DFT results

compound & symmetry & method & remark & highest zone-center phonon frequency [cm⁻¹] \\
\hline
trigonal CaNb$_2$O$_{12}$SrTa$_2$ & P$\bar{3}$ & r2SCANh & without LO-TO splitting & 798 \\
triclinic CaCu$_2$Li$_2$S$_8$Si$_2$Sr & P1 & r2SCAN & without LO-TO splitting & 555 \\